compound	space group	theory	remark	energy of mixing from Ta2SnO6 and Nb2SnO6 in the C2/m structure [meV/atom]
tantalum niobium tin oxide TaNbSnO₆	Cm	HSE	doubtful: the cell and its end members may not have kept one structure	-7.808